Simulation summary

[HISS] wurtzite aluminium nitride, substitutional Fe on the Al site, net spin 5 μB at charge 0 and 4 μB at charge -1 (remark: such values missed their lab check): relaxation energy (charge 0, from the geometry of charge -1) = 0.77 eV, Huang Rhys factor (charge 0, from the geometry of charge -1) = 8.4, effective phonon energy (charge 0, along the 0/-1 configuration coordinate) = 86 meV, relaxation energy (charge -1, from the geometry of charge 0) = 0.76 eV, Huang Rhys factor (charge -1, from the geometry of charge 0) = 8.7, effective phonon energy (charge -1, along the 0/-1 configuration coordinate) = 81 meV
[r²SCAN] antiferrodistortive strontium titanium trioxide, substitutional Ag on the Ti site, net spin 1 μB at charge -2 and 0 μB at charge -3 (remark: depends on the cell's size; may include a distortion of the host itself; such values missed their lab check): relaxation energy (charge -2, from the geometry of charge -3) = 0.83 eV, Huang Rhys factor (charge -2, from the geometry of charge -3) = 37, effective phonon energy (charge -2, along the -2/-3 configuration coordinate) = 15 meV, relaxation energy (charge -3, from the geometry of charge -2) = 0.85 eV, Huang Rhys factor (charge -3, from the geometry of charge -2) = 35, effective phonon energy (charge -3, along the -2/-3 configuration coordinate) = 17 meV
[HISS] rutile titanium(IV) oxide (P42/mnm), substitutional Fe on the Ti site, net spin 5 μB at charge -1 and 4 μB at charge -2 (remark: depends on the cell's size; such values missed their lab check): relaxation energy (charge -1, from the geometry of charge -2) = 0.98 eV, Huang Rhys factor (charge -1, from the geometry of charge -2) = 14, effective phonon energy (charge -1, along the -1/-2 configuration coordinate) = 62 meV, relaxation energy (charge -2, from the geometry of charge -1) = 0.94 eV, Huang Rhys factor (charge -2, from the geometry of charge -1) = 15, effective phonon energy (charge -2, along the -1/-2 configuration coordinate) = 58 meV
[HSE] α-aluminum(III) oxide, substitutional Si on the Al site, net spin 1 μB at charge 0 and 0 μB at charge -1, in a metastable form at charge 0 (remark: it has rearranged away from the named sites; one charge is never the lowest (negative U); such values missed their lab check): relaxation energy (charge 0, from the geometry of charge -1) = 1.95 eV, Huang Rhys factor (charge 0, from the geometry of charge -1) = 30, effective phonon energy (charge 0, along the 0/-1 configuration coordinate) = 59 meV, relaxation energy (charge -1, from the geometry of charge 0) = 2.00 eV, Huang Rhys factor (charge -1, from the geometry of charge 0) = 27, effective phonon energy (charge -1, along the 0/-1 configuration coordinate) = 69 meV
[HISS] carbon (Fd-3m), Pd at a substitutional site, net spin 2 μB at charge 0 and 3 μB at charge -1 (remark: the spin is unsure; such values missed their lab check): relaxation energy (charge 0, from the geometry of charge -1) = 0.24 eV, Huang Rhys factor (charge 0, from the geometry of charge -1) = 5.7, effective phonon energy (charge 0, along the 0/-1 configuration coordinate) = 41 meV, relaxation energy (charge -1, from the geometry of charge 0) = 0.22 eV, Huang Rhys factor (charge -1, from the geometry of charge 0) = 5.6, effective phonon energy (charge -1, along the 0/-1 configuration coordinate) = 39 meV
[HISS] 4H-carborundum, substitutional vanadium on the Si site paired with substitutional As on the Si site, on the hexagonal site of Si and the quasi-cubic site of Si, net spin 0 μB at charge +2 and 1 μB at charge +1 (remark: the pair isn't bound at some charges; such values missed their lab check): relaxation energy (charge +2, from the geometry of charge +1) = 0.38 eV, Huang Rhys factor (charge +2, from the geometry of charge +1) = 4.5, effective phonon energy (charge +2, along the +2/+1 configuration coordinate) = 76 meV, relaxation energy (charge +1, from the geometry of charge +2) = 0.39 eV, Huang Rhys factor (charge +1, from the geometry of charge +2) = 4.7, effective phonon energy (charge +1, along the +2/+1 configuration coordinate) = 75 meV
[DD-r2SCAN] rutile GeO2 (P42/mnm), Hg on Ge's site, net spin 0 μB at charge +2 and 1 μB at charge +1 (remark: such values missed their lab check): relaxation energy (charge +2, from the geometry of charge +1) = 0.85 eV, Huang Rhys factor (charge +2, from the geometry of charge +1) = 12, effective phonon energy (charge +2, along the +2/+1 configuration coordinate) = 60 meV, relaxation energy (charge +1, from the geometry of charge +2) = 0.96 eV, Huang Rhys factor (charge +1, from the geometry of charge +2) = 14, effective phonon energy (charge +1, along the +2/+1 configuration coordinate) = 64 meV
[DD-r2SCAN] monoclinic hafnium(IV) oxide (P21/c), interstitial H paired with substitutional W on the Hf site, net spin 1 μB at charge -2 and 0 μB at charge -3 (remark: such values missed their lab check): relaxation energy (charge -2, from the geometry of charge -3) = 0.94 eV, Huang Rhys factor (charge -2, from the geometry of charge -3) = 26, effective phonon energy (charge -2, along the -2/-3 configuration coordinate) = 29 meV, relaxation energy (charge -3, from the geometry of charge -2) = 0.90 eV, Huang Rhys factor (charge -3, from the geometry of charge -2) = 24, effective phonon energy (charge -3, along the -2/-3 configuration coordinate) = 30 meV
[HISS] zincite (zinc monoxide), substitutional As on the O site, net spin 0 μB at charge +3 and 1 μB at charge +2 (remark: it has rearranged away from the named sites; the same atoms are lower as another defect; a lower electronic state was found; one charge is never the lowest (negative U); from an extrapolated curve; such values missed their lab check): relaxation energy (charge +2, from the geometry of charge +3) = 2.09 eV
[HISS] wurtzite gallium mononitride (P63mc), native N interstitial paired with substitutional In on the Ga site, net spin 1 μB at charge +2 and 2 μB at charge +1 (remark: the pair isn't bound at some charges; such values missed their lab check): relaxation energy (charge +2, from the geometry of charge +1) = 0.98 eV, Huang Rhys factor (charge +2, from the geometry of charge +1) = 27, effective phonon energy (charge +2, along the +2/+1 configuration coordinate) = 32 meV, relaxation energy (charge +1, from the geometry of charge +2) = 1.22 eV, Huang Rhys factor (charge +1, from the geometry of charge +2) = 28, effective phonon energy (charge +1, along the +2/+1 configuration coordinate) = 40 meV
[r²SCAN] C-type yttrium sesquioxide, native O interstitial, net spin 0 μB at charge +2 and 1 μB at charge +1 (remark: one charge would lose its carrier to a band; such values missed their lab check): relaxation energy (charge +1, from the geometry of charge +2) = 3.79 eV
[DD-r2SCAN] quartz (silicon(IV) oxide) (P3221), interstitial Li paired with substitutional Zr on the Si site, net spin 0 μB at charge +1 and 1 μB at charge 0 (remark: such values missed their lab check): relaxation energy (charge +1, from the geometry of charge 0) = 1.36 eV, Huang Rhys factor (charge +1, from the geometry of charge 0) = 38, effective phonon energy (charge +1, along the +1/0 configuration coordinate) = 29 meV, relaxation energy (charge 0, from the geometry of charge +1) = 1.40 eV, Huang Rhys factor (charge 0, from the geometry of charge +1) = 38, effective phonon energy (charge 0, along the +1/0 configuration coordinate) = 31 meV